Calculated properties

Formula, Space group, System, Functional, Remark, Result
gas-phase formation of PtH3F3 and BH2F from PtH2F4 and BH3 via ligand exchange, -, -, ωB97X-D3(BJ), "a species has a lower, rearranged form", d(Pt–H) of the new bond in the first product 1.55 angstrom; Mayer bond order of the first product's new platinum–hydrogen bond 0.85; Hirshfeld partial charge on the Pt atom of the first product 0.66 e
a-In-Zn-O (cation ratio In:Zn = 1:1), -, "O atom (bonded to 3 In and 1 Zn; 3.31 Å from the defect) at an O vacancy with one H 3.4 Å away (charge -1; as H on metal; the missing O was bonded to 3 In and 1 Zn; the metals nearest to the vacant site are Zn at 1.6 Å, In at 1.9 Å, In at 1.9 Å, In at 2.8 Å and In at 3.4 Å)", HSE06 on r2SCAN geometries, "such values missed their lab check; a learned potential made the glass; it may ionize in a larger cell; metals trap two of the electrons, and in HSE06 such forms are almost never as stable as charge +1; the sign means little, as η is near 1", ¹⁷O quadrupolar coupling constant C_Q -2.46 MHz
wurtzite AlN, -, "S–Ga complex (S_{N}–Ga_{Al}), global-minimum configuration found for each charge state", DFT-HSE06, not checked against measurements, "lowest principal value of the force dipole tensor at defect charge q = +1, Fermi level at the top of the valence band (positive when it dilates the crystal) 14.6 eV; intermediate principal double-force moment of the defect (elastic dipole, positive = expansive), charge +1, Fermi level at the top of the valence band 15.3 eV; largest eigenvalue of the defect force-dipole tensor at charge +1, with the Fermi level at the valence band edge (positive when the defect expands the lattice) 23.8 eV"
gaseous Mg(SiMe3)Cl, -, name: chloro(trimethylsilyl)magnesium, binary-encounter-Bethe (BEB) theory on G0W0 levels//ωB97X-D3(BJ), not checked against measurements, electron energy at the ionization cross section maximum 63 eV
amorphous oxide with a metal composition of In:Ga:Zn = 1:4:1, -, "O atom (bonded to 2 Ga and 1 Zn; 2.60 Å from the defect) at an O vacancy holding one H (charge -1; as H on metal; the missing O was bonded to 1 In and 2 Ga; nearest metals Ga at 1.8 Å, Ga at 2.0 Å, In at 2.5 Å, Zn at 3.3 Å and Ga at 3.4 Å)", DFT-r2SCAN, "such values missed their lab check; a learned potential made the glass; it may ionize in a larger cell; metals trap two of the electrons, and in HSE06 such forms are almost never as stable as charge +1", ¹⁷O quadrupolar coupling constant C_Q 5.36 MHz; η (EFG) 0.53
HfO2 (amorphous) on WSe2 (monolayer), -, "O vacancy (charge +2; 1.5 Å into the amorphous HfO2 from the interface; nearest its centre are O at 1.4 Å, O at 2.0 Å and Hf at 2.0 Å) in a stack", PBEsol on HSE06+D3(BJ) geometries, atoms' shifts narrowly missed their lab check; one small model of the interface; includes a wider rearrangement of the stack, "initial-state O 1s BE with the defect minus that without it, for one atom 3.7 Å from the defect center 0.53 eV; initial-state ΔBE(Se 3d) due to the defect (single atom, lower ΔBE of 2 site types 3.7 Å from defect center) -0.02 eV; initial-state Se 3d core-level shift (CLS) in binding energy due to the defect for a single atom at 3.7 Å from its centre (higher in value of 2 inequivalent sites there) 0.04 eV; initial-state O 1s BE with the defect minus that without it, for one atom 3.8 Å from the defect center 0.37 eV; initial-state O 1s BE with the defect minus that without it, for one atom 3.9 Å from the defect center 0.52 eV"
amorphous InGaZnO4 with a low mass density of 5.53 g cm⁻³, -, "O atom (of a hydroxyl; neighbours Zn at 2.05 Å (which has 4 O), In at 2.12 Å (5 O); H at 0.967 Å; 0.97 Å from the defect) at interstitial H (charge +1; as a hydroxyl; nearest metals In at 2.5 Å, Zn at 2.6 Å, Zn at 2.8 Å, Ga at 2.9 Å and Zn at 3.2 Å), 1 eV smearing, energy calibration from the experimental ZnO peak position", r2SCAN with a full core hole, not checked against measurements; a learned potential made the glass, absolute height of the 1st of 4 peaks in the oxygen K-edge absorption spectrum 1.34 Mb; O K-edge absorption cross section at the 2nd of 4 peaks 0.71 Mb; oxygen K-edge X-ray absorption cross section at peak 3 of 4 0.68 Mb; absolute height of the 4th of 4 oxygen K-edge XAS peaks 0.41 Mb
quartz (SiO2), #154, "interstitial Ir atom, charge 0, spin 1/2, about C1 symmetry, nucleus: Ir with 2 O at 1.97 to 2.11 Å and 1 Si at 2.25 Å, part of the defect and with the most spin", DFT-HSE06, -, local spin population from Voronoi analysis 0.887 electrons; integrated s spin density inside the atomic PAW sphere 0.283 electrons; p-orbital spin population in the atom's PAW sphere 0.003 electrons; atomic d spin population ρd (PAW sphere) 0.747 electrons
hydroxylated (-111) face of monoclinic-phase HfO2 with singly coordinated OH at 2.3 nm⁻² and bridging OH at 2.3 nm⁻², -, "band of the rock of CH3 bonded to C (mixed with the twist of CH2 bonded to Al and C; the higher in wavenumber of 2 such; one mode per cell) at the reacting site after the step O-H* + AlEt3 → O-AlEt2* + C2H6, 1.3 nm² supercell", r2SCAN+rVV10, not checked against measurements; the product may have lower forms, per-cell infrared absorption intensity for light polarized normal to the surface 0.7 km/mol
IrO2 (iridium oxide), #136, "Ar hopping between interstitial positions, in a 1 bar argon atmosphere, along [001] where transport is fastest, solute assumed to remain dilute and form no compounds", PBEsol + harmonic transition-state theory on rescaled r2SCAN geometries and vibrations, "not checked against measurements; the small cell strains the saddle, raising its energy", log₁₀ of the permeability Φ (atoms m⁻¹ s⁻¹) at 100 °C -105.8; log₁₀ of the permeability Φ (atoms m⁻¹ s⁻¹) at 400 °C -52.0; log₁₀ of the permeability Φ (atoms m⁻¹ s⁻¹) at 800 °C -27.1
elementary step *CH3CH2I → *C2H5 + *I on Rh(111) in the presence of 1.9 adsorbed MeCp per nm², -, 1.57 nm² surface supercell, RPBE//rev-vdW-DF2, any barrier to entering the layer is left out, ETS relative to the gas-phase reactant 0.65 eV
rutile GeO2 (P42/mnm) doped with Ce on 6.25% of the Ge sites (2.2×10²¹ cm⁻³), -, "supercell with periodic neutral dopants, lattice constants from r2SCAN for the undoped host, mmm site, no spin-orbit", DFT-r2SCAN, "not checked against measurements; another form is close in energy, and other methods may prefer it", theoretical mean energy of the Ce f level in the gap (above the valence band edge) 2.68 eV; theoretical bottom of the Ce f level in the gap (above the valence band edge) 2.68 eV; theoretical top of the Ce f level in the gap (above the valence band edge) 2.68 eV; filling of the Ce f level in the gap 0.0 %; share on Ce of the Ce f level in the gap 99 %
reaction Ru(C6H6)(tmm)* + O* → Ru(cyclo[CCHCHCHCHCH])(tmm)* + OH* on Ru(0001) precovered with 10.1 O per nm², -, "1.59 nm² cell, tmm: trimethylenemethane", RPBE//rev-vdW-DF2, "only an estimate, as no saddle converged; the clean surface's cell may differ in width", "TS energy shift, covered minus clean surface, gas-referenced 0.85 eV"
"Si(100)-(2×1), with one Br on each dimer atom", -, "C atom (in C2H6Al; bonded to 3 H and Al; one of 2 alike) of reacted AlMe3 (split into C2H6AlBr (with Br from the slab, with no bond to the surface) and CH3 (on Si)), coverage 0.85 per nm²", r2SCAN ΔSCF on r2SCAN+rVV10 geometries, not checked against measurements; other products may be lower, "C 1s core-level shift (CLS) referenced to C coordinated by 3 H and Al in the free AlMe3 molecule -0.79 eV; C 1s core-electron binding-energy shift excluding final-state relaxation, relative to C coordinated by 3 H and Al in gas-phase AlMe₃ 0.47 eV; final-state (screening) contribution to the C 1s core-level shift relative to C bonded to 3 H and Al in gaseous AlMe3 -1.26 eV"
amorphous In-Zn oxide (In:Zn = 1:2), -, "O atom (bonded to 3 In and 1 Zn; 3.80 Å from the defect) at an O vacancy holding one H (charge +1; as H on metal; the missing O was bonded to 4 Zn; nearest metals Zn at 1.8 Å, Zn at 1.8 Å, Zn at 2.0 Å, Zn at 2.4 Å and Zn at 3.1 Å)", DFT-r2SCAN, "not checked against measurements; a learned potential made the glass; without the cell's charged background, about 0.2 eV higher per unit of positive charge; with the core hole its sign may differ", initial-state oxygen 1s core-electron binding energy minus its mean value in the film without defects 0.01 eV; initial-state oxygen 1s core-electron binding energy minus that of the same atom without the defect 0.02 eV
HfZrO4 (hafnium zirconium oxide), #7, "vacancy–W complex (V_{O}–W_{Hf}), polar orthorhombic phase, Hf and Zr in alternate (001) planes, charge +3, spin 1/2, on the O site with 2 Hf and 2 Zr at a mean 2.19 Å, about C1 symmetry, nucleus: Hf with 7 O at 1.98 to 2.83 Å, 3.96 Å from the atom with the most spin", PBEsol on HSE06 geometries, hardly checked against measurements for such a metal; the isotropic part lacks core polarization, A_iso(¹⁷⁷Hf) 2.25 MHz; axial part (A∥ − A_iso)/2 of the ¹⁷⁷Hf hyperfine tensor 0.55 MHz